* lithium tantalum oxide Li7TaO6 (space group R3), under +4.5% shear between [11-20] and [1-100]: PBEsol calculated Eg^dir 4.647 eV
* SbN3 (space group R3): HSE06 calculated Eg^dir 1.717 eV
* Rb3TeO3F3 (space group R3), fixed Cs3TeO3F3 cell: r2SCAN0 calculated Eg^dir 5.364 eV
* C7H5IO2 (space group P2_1): DD-r2SCANH calculated Eg^dir 4.335 eV